At the harmonic transition-state theory on optB88-vdW//rev-vdW-DF2 level, H elimination from Mo(N(CH$_{3}$)$_{2}$)4* to Mo(CH$_{3}$NCH$_{2}$)(N(CH$_{3}$)$_{2}$)3* + H* on the NH-covered (9.1 per nm²) (110) face of molybdenum (1.75 nm² cell) (remark: the same calculation in rev-vdW-DF2 missed its lab check on clean surfaces' barriers; the layer has a lower arrangement that the search missed; the layer rearranges into a higher form than its reference, and a lower one may exist; may be too fast, as any rise to the separated fragments isn't counted) shows a log10 of the reactive sticking coefficient at 300 °C, neglecting site blocking by the layer of -4.0.

According to r2SCAN+rVV10, a free-standing (001) film of 6 cation layers cut from polar orthorhombic (Pca21) Hf0.5Zr0.5O2 (polar axis c, Hf and Zr in alternate planes, 1×2 cell, with 2 × (OH⁻ added on the positive face and H⁺ added on the negative face), doped with 1 Mg for Hf and 1 O vacancy per 53 Å² cell, dopants in the outermost cation layer at the polarization's negative face) (remark: not checked against measurements; includes a lasting rearrangement of the host) has a mean effective coordination number (ECoN) of Mg of 4.8, an average Mg bond length of 2.045 angstrom, an average Bader charge on the magnesium atoms of 1.70 e, a distance from the O vacancy to the nearest Mg atom of 2.47 angstrom and a bond-vector change averaged over bonds far from the dopants of 0.01 angstrom.

At the LAK on r2SCAN geometries level, an O atom (bonded to 2 In and 2 Zn; 2.55 Å from the defect) at interstitial H (charge +1; as a hydroxyl; nearest metals Zn at 2.3 Å, Zn at 2.4 Å, Zn at 2.5 Å, Zn at 2.6 Å and In at 2.8 Å) in amorphous In-Ga-Zn oxide (In:Ga:Zn = 1:3:6) (remark: such values missed their lab check; a learned potential made the glass; includes a lasting rearrangement of the glass) shows a NQCC C_Q for ¹⁷O of 2.07 MHz.

At the r2SCAN+rVV10 level, an F atom (bonded to Ta; one of 3 alike) of intact adsorbed TaF5 on amorphous HfO2 with 6.7 OH per nm² (coverage 0.84 per nm²) (remark: one small patch, and a learned potential made the glass) shows a F–Ta bond length of 1.86 angstrom and a height above the topmost non-hydrogen atom of the adsorbate-free surface of 1.4 angstrom.